Computed values

Within HISS, AuSn2 (R-3m) (remark: doubtful; without LO-TO splitting) is found to have an ω_max(Γ) of 105 cm^-1.